Formula	Symmetry	System	Theory	Calculated band-gap energy [eV]	experimental value
Pt3Ta	Fm-3m, no. 225	keeping the TaCu3 lattice	HSE06	0.00	-
Y3GeC	Pm-3m, no. 221	keeping the Y3SnC lattice	LDA	0.00	-
SnHf2GeO8	I-4m2, no. 119	strained +0.75% in shear between [110] and [001]	HSE06	5.00	-
CoMo5	C2/m, no. 12	-	HSE06	0.00	-
C6Cl6	P21/c	-	HSE06+D3(BJ)	4.53	-
C4H21NO6	P2_1/m, no. 11	at 1 GPa	HSE06+D3(BJ)	6.29	-
C8H6Te2	P2_1/c, no. 14	-	TPSSh	2.60	-
Ga5Pd4Co	P4/mmm, no. 123	keeping the CoPd4Al5 lattice	PBEsol	0.00	-
Li2MgBr4	Cmmm	-	HSE06	5.84	-
Li4CdN2	C2/m	-1.2% biaxial strain in the (0001) plane	PBE0-1/3	2.66	-
kotulskite (palladium monotelluride)	-	strained +1.12% in shear between [1-100] and [0001]	HSE06	0.00	unstrained PdTe (NiAs type, P63/mmc): band gap 0 eV (a metal, no gap)
Cd2GeSiN4	I-42m, no. 121	(001)-plane biaxial strain: +1.5%	HSE06	1.63	-